Calculated properties

[DFT-PBEsol] Ca3PtPd2Ni6 (C2/m), Co substituting for Ni, 1 in 18 (remark: doubtful: it relaxed to a cell whose proportions differ from the given one's by over 8%): ΔE_sub = 0.5 eV
[rev-vdW-DF2] W5As4, (110)-cut slab, about 14 Å thick, with Bi for the outermost As: electronic density of states near the Fermi level (within about 0.2 eV) = 0.561 states/eV per atom
[PBEsol+U] monoclinic HfTiSi2O8 (#6), N_O defect (site 8 of 8), 1 in 32: total magnetic moment per cell = 1 μ_B, largest single-site spin moment (m_max) = 0.668 μ_B
[DFT (r2SCAN)] tetragonal Zr2Ag3 (#139), (110) surface plane, 9.5 Å film: electronic density of states near the Fermi level (within about 0.2 eV) = 0.739 states/eV per atom
[DFT (r2SCAN)] orthorhombic Sc20TaGe11 (#38): electronic density of states near the Fermi level (within about 0.4 eV) = 0.649 states/eV per atom
[DFT (LDA)] hexagonal Pd6SnTe2 (#189), (10-10) surface plane, 6.4 Å film (remark: doubtful: it includes the strain energy of another functional's geometry): surface energy per unit area = 1.1 J/m^2
[DFT-PBEsol] La2Pd6P, (0001) film, about 11 Å thick (on the ordered crystal's own axes), with Pt for the outermost Pd (remark: doubtful): electronic density of states near the Fermi level (within about 0.2 eV) = 0.520 states/eV per atom
[r2SCAN+D3(BJ)] monoclinic Ti4Zr2C5 (#12), Na_Zr defect, 1 in 6: electronic density of states near the Fermi level (within about 0.4 eV) = 0.360 states/eV per atom
[sX-LDA] rhombohedral Pd3AuSn2Sb6 (#148), neutral Pd_i defect, 24-atom cell: electronic density of states near the Fermi level (within about 0.4 eV) = 0.388 states/eV per atom
[DFT (r2SCAN)] AgCuSb (P4/nmm), (001) surface, 12.6 Å film: work function = 4.5 eV
[DFT-PBEsol] In2S3 (P21/m), (100) surface, 12.4 Å film: nearest-neighbor distance averaged over all atoms = 2.474 Å, vertical distance between the film's topmost and bottommost nuclei = 12.67 Å, smallest interatomic separation = 2.390 Å
[DFT (r2SCAN)] tetragonal CaBe2N2 (#140), Se_N defect, 1 in 16: unit-cell parameter a = 5.633 Å, lattice constant c = 7.029 Å, average distance from the dopant site to its 3 nearest neighbors = 2.025 Å, relative change in volume per atom = 6.414 %
[DSH] GaAl5As6 (P-4m2), neutral Ga-on-Al antisite (site 2 of 3), 48-atom cell: calculated largest energy gap near the Fermi level = 2.186 eV, calculated gap between the highest occupied and lowest unoccupied levels = 2.186 eV
[hybrid DFT (HSE06)] tetragonal Fe2RhPd (#123), neutral Pd_Fe defect, 32-atom cell (remark: doubtful: the cells may be in different spin or electronic states, so their differences needn't come from the stated change): electronic density of states near the Fermi level (within about 0.4 eV) = 0.309 states/eV per atom, spin polarization ratio near the Fermi energy = -2.13 %, total magnetic moment per cell = 3.96 μ_B
[DFT (r2SCAN)] monoclinic Pd5Au2Te (#12), Cu_Pd defect (next to 8 Pd and 4 Te), 1 in 20: unit-cell parameter a = 5.915 Å, unit-cell edge length b = 5.918 Å, lattice constant c = 8.008 Å, average distance from the dopant site to its 12 nearest neighbors = 2.805 Å, relative change in volume per atom = -0.445 %
[DFT (r2SCAN)] cubic LaYNiCu (#216), (110) surface plane, 7.3 Å film: electronic density of states near the Fermi level (within about 0.2 eV) = 0.824 states/eV per atom